Computed values

| formula | system | theory | remark | core-level C 1s binding energy (from the vacuum level of the adsorbate-free surface, calibrated to one measured line) [eV] |
|---|---|---|---|---|
| α-cristobalite SiO2(101) with 4.9 Q³ silanols/nm² | C atom (in C4H11OSi; bonded to 3 H and C) of the adsorbed product of the step O-H* + SiMe3(OEt) → O-SiMe2(OEt)* + CH4, coverage 0.61 × 10¹⁴ cm⁻² | HSE06 ΔSCF on r2SCAN+rVV10 geometries | its lab check passed, but had no case like this; the product may have lower forms | 290.74 |